Compound & System & Functional & Remark & Energy of the transition state relative to the neutral site alone and HCl in the gas [eV] \\
\hline
regular Si-O bond near the interface of SiO₂ on Si(001) & 0.7 Å into the amorphous SiO2 from interface 1, total charge 0, reaction: among the atoms of Si-O + HCl, a step that breaks Cl-H and forms Si-Cl and O-H & DFT (r2SCAN) & one path at one site in one model; a more direct path may be much lower; not checked against measurements & 1.49 \\
regular Si–O bond near the SiO₂/GaN interface on the polar faces & 1.3 Å into the amorphous SiO2 from interface 1, the Ga face, (0001), of GaN against SiO2, total charge 0, reaction: among the atoms of Si-O + HCl, a step that breaks O-H and forms O-H & RPBE & one path at one site in one model; a more direct path may be much lower; not checked against measurements & 0.67 \\